DFT results

1. alpha-quartz GeO2 [P3121], (0001) surface, 5.6 Å film: DFT-LDA E<sub>vac</sub> − E<sub>CBM</sub> 6.18 eV
2. Mg2BrCl3 [Cm]: PBE+D3(BJ) Voigt–Reuss–Hill shear modulus 12.59 GPa, E<sub>VRH</sub> 31.52 GPa, maximum phonon frequency at Γ (simulation cell) 340.0 cm^-1, mixing energy relative to MgBr<sub>2</sub> and MgCl<sub>2</sub> in the P-3m1 structure 5.750 meV per atom, Poisson's ratio (Voigt–Reuss–Hill average) 0.252
3. ordered Ta<sub>0.5</sub>Nb<sub>0.5</sub>Al<sub>3</sub> [C2/m, monoclinic]: vdW-DF (remark: doubtful: it includes the strain energy of another functional's geometry) formation energy per atom -0.34 eV atom⁻¹
4. Ti<sub>2</sub>Al<sub>2</sub>CN(010) surface [Imm2, orthorhombic], 4.2 Å slab: DFT (PBE) WF 3.74 eV
5. PbSi<sub>3</sub>C<sub>2</sub>Ge<sub>2</sub> [Pm, monoclinic]: r2SCAN+rVV10 calculated E<sub>g</sub> 0.00 eV
6. ordered In<sub>0.5</sub>Al<sub>0.5</sub>Sb(11-20) surface [P3m1, trigonal], 9.1 Å slab: DFT-LDA (remark: doubtful: it includes the strain energy of another functional's geometry) specific surface energy 0.51 J m⁻²
7. ordered CdS<sub>0.8</sub>Se<sub>0.2</sub>(100) surface [Imm2, orthorhombic], 4.2 Å slab: HSE06@PBE calculated E<sub>g</sub>^dir 2.925 eV
8. Ti<sub>2</sub>HfVGe<sub>4</sub>Si<sub>4</sub> [C222, orthorhombic]: WC density of states within about 0.4 eV of the Fermi energy 0.321 states/eV per atom
9. Ti<sub>3</sub>Se<sub>4</sub> [P6<sub>3</sub>/m, hexagonal]: DFT (PBEsol) density of states within about 0.4 eV of the Fermi energy 0.554 states/eV per atom
10. AgCuS [Cmcm]: DFT-LDA formation energy per atom -0.15 eV atom⁻¹
11. ordered Mg<sub>0.25</sub>Zn<sub>0.75</sub>Te [I-42m, tetragonal], neutral zinc vacancy (V<sub>Zn</sub>) (site 2 of 2), vs. pure elements, 32 atoms/cell: PBE+D3 (remark: doubtful: it includes the strain energy of another functional's geometry) E<sub>f</sub> 2.40 eV
12. magnesium telluride (MgTe), (11-20) slab, roughly 9 Å in thickness, outermost Te sites occupied by S: DFT (PBEsol) ⟨d<sub>NN</sub>⟩ 2.494 Å, distance between the outermost atomic planes 6.130 Å, nearest-neighbor distance between a substituted site and the rest of the film 2.388 Å